{"compound": "initially clean Cu(110) with 1.4 Br atoms added per nm²", "system": "recoil ejection of Br from the surface, kick along the outward normal to the Br atom, which has 2 Br-Cu bonds to the surface and is outermost, 0.72 nm² cell at 0 K", "method": "PBEsol on r²SCAN geometries", "remark": "the same calculation in r2SCAN missed its lab check on differences between elements' cohesive energies", "energy to remove a neutral Br atom to infinity without relaxation [eV]": 3.54}